Computed values

Cmcm InVO4(010) on I4/mmm Ba2ZrO4(110) by r²SCAN+rVV10 => work of separation W<sub>sep</sub> 1.88 J/m², shortest film–substrate distance 1.68 Å, interface dipole potential 1.41 eV
orthorhombic LaYO<sub>3</sub>(110) covered by hexagonal V<sub>2</sub>GaC(0001) by r²SCAN+rVV10 (remark: this method failed a lab check: work of separation) => work of separation W<sub>sep</sub> 1.85 J/m²
cubic Pb(111) covered by trigonal TiTe<sub>2</sub>(0001) by r²SCAN+rVV10 => work of separation W<sub>sep</sub> 0.60 J/m², shortest film–substrate distance 3.27 Å, ΔΦ (film relative to the substrate) 1.23 eV
tetragonal SrZnF<sub>4</sub>(112) covered by orthorhombic YF<sub>3</sub>(101) by r²SCAN+rVV10 => work of separation W<sub>sep</sub> 0.99 J/m², shortest film–substrate distance 2.09 Å, interface dipole potential 0.65 eV